Computed values

water interstitial (H2O or 2 OH) in amorphous In-Ga-Zn oxide of atomic ratio In:Ga:Zn = 1:1:2, at a site beside a void where it rests at charge 0 as two hydroxyls, with O bonded to Ga at 1.85 Å, Zn at 2.07 Å, and O bonded to Zn at 2.03 Å, In at 2.19 Å, Zn at 2.44 Å; hybrid DFT (HSE06) (remark: a learned potential made the glass; not checked against measurements, and a related check on crystals missed; one site in one model); total energy of the two-hydroxyl configuration minus that of the molecular configuration -0.48 eV
cubic GaSb in F-43m, Sc_Ga at the (111) CTB, rotational twin, charge state 0; DFT (r2SCAN); Bader charge of Sc at the site nearest the fault plane 1.58 e; distance between scandium and its closest atom, for Sc on the site nearest the fault plane 2.806 Å; Bader charge of Sc far from the fault 1.58 e; shortest interatomic distance to Sc at a site far from the fault 2.805 Å; relaxation volume far from the fault 15.4 Å3
Co substituting for Ni at the Σ3 (112)[1-10] symmetric tilt grain boundary in NiAl with the CsCl structure, energetically preferred site, 0.80 nm² of boundary area per solute atom; DFT (r2SCAN); solute-to-nearest-Al distance for the Co solute 2.44 Å; solute-to-nearest-Ni distance for the Co solute 2.85 Å; on-site moment of the Co solute by Hirshfeld population analysis 1.09 μ_B; Voronoi cell volume of the Co solute 11.7 Å3
gas-phase dissociative ionization e⁻ + ZrF(NMe2)2 → Zr(NMe2)2⁺ + F + 2 e⁻; PBE0-D3(BJ)//ωB97X-D3(BJ) (remark: not checked against measurements); thermodynamic energy threshold E_thr at 0 K 12.24 eV
m-HfO2, V_Hf defect, spin magnetic moments of 1 and 0 μB in charge states -1 and -2, respectively, metastable in charge state -2; DFT (r2SCAN) (remark: one charge is never the lowest (negative U); such energies were too low in their lab check); photon energy of vertical emission on electron capture at charge -1, if radiative 1.24 eV
Ga2O3 (amorphous), O atom (bonded to 4 Ga; 3.28 Å from the defect) at an O vacancy (charge +2; the missing O was bonded to 4 Ga; nearest metals Ga at 2.1 Å, Ga at 2.2 Å, Ga at 2.3 Å, Ga at 2.4 Å and Ga at 3.3 Å); HSE06 on r²SCAN geometries (remark: such values missed their lab check; a learned potential made the glass); ¹⁷O QCC (C_Q) -1.46 MHz
hydroxylated monoclinic ZrO2(-111), with 4.5 bridging OH per nm², reaction C4H9S* + H2O → BuSH + OH* at a full inhibitor layer of butanethiol (bound by BuSH + OH* → C4H9S* + H2O; 3.0 per nm²), 1.33 nm² cell, gas at 10 Pa; transition-state theory on r²SCAN+rVV10 (remark: this method missed its lab check on layers' densities and losses); lg(k_des/s⁻¹) for gaseous product desorption, T = 250 °C 8.9; log10 of the reactive sticking probability at 250 °C -2.8
Si dangling bond (two Si and one O back bonds) near the interface of La-doped HfO2/SiO2/Si(001), at a depth of 0.4 Å in Si, measured from interface 4 between its lower (001) face and SiO2; hybrid DFT (HSE06) (remark: one site in one model; this method missed its lab check); isotropic HFCC (29Si) of the atom with the largest spin population, charge state 0 -483.0 MHz
adsorbed Al(CH3)F2 on Al/Ir-terminated IrAl(110); optB88-vdW//rev-vdW-DF2 (remark: the same calculation in rev-vdW-DF2 missed its lab check on binding energies); Gibbs adsorption energy within the harmonic approximation at 200 °C and 10 Pa -0.76 eV; Gibbs adsorption energy within the harmonic approximation at 300 °C and 10 Pa -0.49 eV; Gibbs adsorption energy within the harmonic approximation at 400 °C and 10 Pa -0.22 eV
adsorbed H atom on B-precovered Mo(110), B precoverage 24.0 × 10¹⁴ cm⁻², A = 1.75 nm²; rev-vdW-DF2 (remark: this method missed its lab check on clean surfaces; the search may have missed a lower arrangement of the layer); formation energy w.r.t. H2 gas -0.76 eV
SiHBr* → SiH* + Br* on the Si/Ti-terminated C54-TiSi2(131) surface (lattice parameters a < b < c); rev-vdW-DF2 (remark: this method missed its lab check); reaction barrier measured from the adsorbed reactant 0.04 eV
4-layer stack of BN in Ab Bc Ca Ab stacking, notation starts at the bottom, capitals mark anions, charge added by symmetric dual gating, carriers thermalized at 300 K, structure kept fixed; rev-vdW-DF2 with spin-orbit coupling (remark: not checked against measurements); fraction of free carriers localised on layer 3 from the bottom at a hole concentration of 1×10¹³ cm⁻² 0.03; fraction of free carriers localised on layer 4 from the bottom at a hole concentration of 1×10¹³ cm⁻² 0.01; fraction of free carriers localised on layer 1 from the bottom at a hole concentration of 0.3×10¹³ cm⁻² 0.90; fraction of free carriers localised on layer 2 from the bottom at a hole concentration of 0.3×10¹³ cm⁻² 0.09; fraction of free carriers localised on layer 3 from the bottom at a hole concentration of 0.3×10¹³ cm⁻² 0.01; fraction of free carriers localised on layer 4 from the bottom at a hole concentration of 0.3×10¹³ cm⁻² 0.00
solution-phase reaction H3PO4 + SiH2(OH)(OSiH3) → P(O)(OH)2(OSiH2OH) + SiH3(OH) (solvent: water), 1 M undissociated species in pure water, implicit solvent only; r²SCAN-D4/SMD//B3LYP-D4 (remark: checked against only a few measurements); reaction Gibbs energy ΔrG at 25 °C 11.3 kJ mol⁻¹
Si3N4 on polar Al0.25Ga0.75N surfaces, mean line of the regular Ga atoms inside the Al0.25Ga0.75N in a stack; PBEsol on HSE06 geometries (remark: one small model of the interface); standard deviation of per-atom Ga 2p shifts in the initial-state approximation 0.07 eV
cluster of 3 Co atoms on Si(100)-(2×1) whose dimers each bear one NH2 group and one H atom, with the NH2 groups confined to one side of the row, minimum-energy geometry found, adsorbate–surface reaction allowed; r²SCAN+rVV10 (remark: may include a change of the surface itself; an atom lies within the surface; it reacts with the surface, and a lower structure may well be missing); shortest Co-Co bond length in the cluster 2.67 Å; nearest-neighbour distance to surface N 2.08 Å; cluster charge by Bader (QTAIM) partitioning -0.61 e; cluster net spin magnetic moment from Hirshfeld analysis 2.8 μ_B; adhesion energy relative to the free cluster frozen in its supported geometry (positive = bound) 8.54 eV
SiI3CH2CHCH2(ads) → SiI2CH2CHCH2(ads) + I(ads) on Si-terminated NiSi2(111); RPBE//rev-vdW-DF2 (remark: not checked against measurements); reaction energy for separately adsorbed reactants and products -0.99 eV
non-crystalline Ga-Zn oxide of metal composition Ga:Zn = 2:1, Ga atom (bonded to 4 O at 1.82 to 1.87 Å) (the lower in coupling of 2 such), pristine, quenched model 1; r²SCAN with semicore states (remark: such values missed their lab check; a learned potential made the glass); quadrupole interaction constant C_Q of the ⁷¹Ga nucleus 15.8 MHz
reaction Rh(acac)(cod)* → Rh(cod)* + acac* on Rh(111), acac: acetylacetonate, cod: 1,5-cyclooctadiene; harmonic transition-state theory on optB88-vdW//rev-vdW-DF2 (remark: the same calculation in rev-vdW-DF2 missed its lab check on barriers); log10 k_fwd (s⁻¹) at 200 °C 9.9; log10 k_fwd (s⁻¹) at 300 °C 10.6; log10 k_fwd (s⁻¹) at 400 °C 11.1; log10 of the reverse rate constant in s⁻¹ at 300 °C, per site at unit coverages 9.6; log10 of the reactive sticking probability at 300 °C 0.0
Ru, vacancy-mediated Pd diffusion on the Ru sublattice, path: the lowest for long-range travel; DFT-PBEsol (remark: a rival form or path lies close; this method missed its lab check); migration volume (positive if pressure raises the barrier) 2.5 Å3; strain derivative of the migration barrier for biaxial strain in the (001) plane (tensile positive) -85 meV/%; lower limit over orientations of the slope of hopping barrier versus tensile strain, uniaxial loading along [100] -58 meV/%; (∂Em/∂ε)_max over orientations, uniaxial stress along [100], tension positive 22 meV/%
the gas-phase dissociative electron attachment e⁻ + AuCl(NH3) → AuCl⁻ + NH3; r²SCAN-D4//ωB97X-D3(BJ) (remark: not checked against measurements); thermodynamic energy threshold E_thr at 0 K -0.19 eV
sinoite (Si2N2O), V_Si defect, charge -3, spin 1/2, about C1 symmetry, nucleus: Si with 3 N at 1.63 to 1.77 Å and 1 O at 1.65 Å, 3.01 Å from the atom with the most spin; hybrid DFT (HSE06) (remark: the isotropic part lacks core polarization); ²⁹Si A-tensor principal component of least magnitude 9.05 MHz; ²⁹Si principal hyperfine coupling constant (intermediate in magnitude) 9.43 MHz; largest-magnitude principal component of A(²⁹Si) 10.7 MHz
a-In–Ga–Zn–O with cation ratio In:Ga:Zn = 1:3:6, In atom (neighbours O at 2.03, 2.18, 2.18, 2.22 and 2.38 Å; nearest metal Zn at 2.97 Å; 2.14 Å from the defect) at an O vacancy (charge +1; the missing O was bonded to 1 In, 1 Ga and 1 Zn; nearest metals Ga at 2.1 Å, In at 2.1 Å, Zn at 2.5 Å, Zn at 3.2 Å and Ga at 3.4 Å); DFT (r2SCAN) (remark: not checked against measurements; a learned potential made the glass; this method's Ga and In couplings were 30 to 70% too small in two measured radicals; the isotropic part lacks core polarization; this form is never the stable one in HSE06); isotropic hyperfine constant A_iso of ¹¹⁵In 542 MHz; principal value of A(¹¹⁵In) with the smallest magnitude 528 MHz; principal value of A(¹¹⁵In) with the second-largest magnitude 528 MHz; ¹¹⁵In hyperfine interaction along the principal axis of strongest coupling 570 MHz
Se⁺ production from gas-phase SeCl⁺ by loss of atomic chlorine; ωB97M-V//ωB97X-D3(BJ) (remark: not checked against measurements); ΔE of dissociation at 0 K 3.10 eV
reaction 2 CoCp(CO)2(g) + SiCl4(g) + 3 H2(g) → Co2Si(s) + 2 CpH(g) + 4 CO(g) + 4 HCl(g); RPBE//rev-vdW-DF2 (remark: this method missed its lab check, putting depositions too far uphill); reaction energy (electronic) 4.52 eV; Gibbs reaction energy at 200 °C, all gases at 1 bar each 1.44 eV; Gibbs reaction energy at 300 °C, all gases at 1 bar each 0.82 eV; Gibbs reaction energy at 400 °C, all gases at 1 bar each 0.21 eV